Computed values

Sr3Co2O5Cl2 (Ccce) / r2SCAN+U / heat of formation -2.3 eV atom⁻¹
Cs<sub>2</sub>TaOI<sub>5</sub> (#107) / r2SCAN+rVV10, averaged at 300 K / direction-averaged hole mass 1.23 m0